First-principles data

We ran DFT (r2SCAN) on BaSn₅ [Immm] and found that its elastic tensor component C44 is 22.6 GPa, its elastic tensor component C55 is 27.7 GPa and its elastic tensor component C66 is 23.4 GPa.
We ran r2SCAN+rVV10 on CrSnSe₃ [P2₁/m] and found that its elastic tensor component C46 is -2.4 GPa.
When CrRhAs2 [Pmn21] is calculated with DFT (r2SCAN), the elastic tensor component C11 is 194 GPa, the elastic tensor component C12 is 98.8 GPa, the elastic tensor component C13 is 87.2 GPa, the elastic tensor component C22 is 213 GPa, the elastic tensor component C23 is 102 GPa and the elastic tensor component C33 is 202 GPa.
We ran r2SCAN+rVV10 on C₁₁H₁₁N₃O₄ [P1̄] and found that its elastic tensor component C24 is 6.6 GPa, its elastic tensor component C25 is 1.8 GPa, its elastic tensor component C26 is -0.3 GPa, its elastic tensor component C34 is 10.3 GPa, its elastic tensor component C35 is 2.9 GPa and its elastic tensor component C36 is 1.0 GPa.